AlSiCN [P3m1], (11-20)-oriented surface, thickness t = 10.8 Å | HSE06 | surface energy σ: 2.6 J/m2
Zn3SSe2 [Cc], (010)-oriented surface, thickness t = 17.6 Å | HSE06 | surface energy σ: 0.4 J/m2